DFT results

Ti₅In₄Al intermetallic (P4/mmm), (101) slab, film 8.7 angstroms in thickness by LDA+SOC => electronic density of states near the Fermi level (within about 0.2 eV) 1.182 states/eV per atom
titanium gallium germanide Ti₂GaGe₃ (Amm2), V_Ga[0] defect, pure-element reservoirs, 54-atom supercell by PET-OMat-S (machine-learned potential) => formation energy 0.92 eV
molybdenum zinc nitride Mo₃Zn₂N (P4₁32), O_N defect, 1 in every 4 substituted by r2SCAN meta-GGA => cell parameter a 6.778 Å, average bond length at the dopant site (6 nearest neighbors) 2.153 Å, volume change per atom 0.321 %
ZrMnGe2 (P4/nmm), (101) surface, 10.4 Å film by HISS => electronic density of states near the Fermi level (within about 0.2 eV) 0.306 states/eV per atom, near-E_F spin polarization 23.63 %, highest spin magnetic moment among all atomic sites 4.320 μ_B
CsMg4P2As (P4/mmm), Si substituting for As, 1 in 4 by DFT (PBEsol) => net spin magnetisation per cell 0.993 μ_B, highest spin magnetic moment among all atomic sites 0.104 μ_B
AlIn₂Ga₃As₂Sb₄ (C222) by r2SCAN meta-GGA => ρ_calc 6.555 g cm⁻³, nearest-neighbor distance averaged over all atoms 2.741 Å, cell parameter a 3.137 Å, cell parameter along the b axis 23.13 Å, cell length c 7.698 Å, mean nearest-neighbour (NN) distance of indium for a coordination number of 6 3.002 Å
Ag₃NO₃Se (R3c), Pt_Ag defect, 1 in every 12 substituted by DFT (PBEsol) => substitutional energy 1.26 eV
hafnium platinum germanide HfPtGe (P6̄2m) by PET-OMat-S (machine-learned potential) (remark: doubtful: the cell is unstable against strain in DFT) => Hill shear modulus 35.37 GPa, Hill-averaged Young's modulus 99.03 GPa, stiffness matrix element C11 190.0 GPa, stiffness matrix element C12 157.1 GPa, stiffness matrix element C13 144.7 GPa, stiffness matrix element C33 209.6 GPa
Ag₂Cu₃Al₂ intermetallic (C2/m), (001) slab, film 20.8 angstroms in thickness by r2SCAN meta-GGA => surface energy γ 1.10 J m-2
SrSiO3 (P-1), Lu substituting for Sr (site 3 of 3), 1 in 6 by DFT (PBEsol) => substitutional energy 1.77 eV
TaMo₃S₇Te (P3m1), Moᵢ[0] defect, 36-atom supercell by HSE06 hybrid DFT => electronic density of states near the Fermi level (within about 0.4 eV) 0.176 states/eV per atom
nickel vanadium oxide NiVO₄ (C2/m), (001) slab, film 18.0 angstroms in thickness by r2SCAN+rVV10 (remark: doubtful: it includes the strain energy of another functional's geometry) => surface energy γ 0.65 J m-2
FeCoPt₂ intermetallic (Cm), V_Co[0] defect, 36-atom supercell by DFT (PBEsol) => electronic density of states near the Fermi level (within about 0.4 eV) 1.000 states/eV per atom, near-E_F spin polarization -41.39 %, highest spin magnetic moment among all atomic sites 2.981 μ_B
Fe₂As₂SbP (C2/m) by r2SCAN meta-GGA => ρ_calc 7.380 g cm⁻³, nearest-neighbor distance averaged over all atoms 2.348 Å, cell parameter a 10.63 Å, cell parameter along the b axis 5.814 Å, cell length c 8.019 Å, β angle of the conventional unit cell 131.2 deg
hafnium niobium titanium carbide HfNbTi₃C₅ (I4mm), V_C[0] defect (next to 6 Ti), pure-element reservoirs, 50-atom supercell by DFT (PBEsol) => formation energy 0.70 eV
CmPd3, (111) film, about 7 Å thick by HSE06 hybrid DFT (remark: not the ground state) => calculated band-gap energy 0.00 eV
Cu3Au-type PdCu₃ by r2SCAN+D3(BJ)-ATM => electronic density of states near the Fermi level (within about 0.4 eV) 0.350 states/eV per atom
Heusler NbRu₂Al, Mg_Nb defect, 1 in every 8 substituted by r2SCAN meta-GGA => cell parameter a 6.145 Å, average bond length at the dopant site (8 nearest neighbors) 2.689 Å, volume change per atom -0.436 %
Ti6PtGe2 (P-62m), (10-10) surface, 12.4 Å film by r2SCAN meta-GGA => electron work function 4.07 eV
Nb₂CN (P6̄m2), (112̄0) slab, film 6.0 angstroms in thickness by v2-sregTM => electronic density of states near the Fermi level (within about 0.2 eV) 0.619 states/eV per atom
AgGa₂AsTe₂ (I4̄m2) by PET-OMAD-S+D3(BJ) (machine-learned potential) => Hill shear modulus 20.28 GPa, Hill-averaged Young's modulus 54.42 GPa, VRH Poisson's ratio 0.342, polycrystalline longitudinal elastic wave velocity v_l 3.740 km s⁻¹, S-wave velocity of the polycrystalline material 1.833 km s⁻¹, Debye temperature from elastic wave velocities 205.6 K
magnesium selenate (I4̄), (100) slab, film 8.1 angstroms in thickness by DFT (PBEsol) => nearest-neighbor distance averaged over all atoms 1.707 Å, slab thickness between the outermost nuclei 6.682 Å, minimum interatomic distance 1.601 Å
Sr7Ca3 (P-1) by PET-MAD-S 1.6 (machine-learned potential) (remark: without LO-TO splitting) => highest-frequency Γ mode without LO–TO splitting 129 1/cm
Ti5In2Bi (I4/mmm), Cd substituting for In, 1 in 8 by r2SCAN+SOC (remark: doubtful: it includes the strain energy of another functional's geometry) => substitutional energy 0.52 eV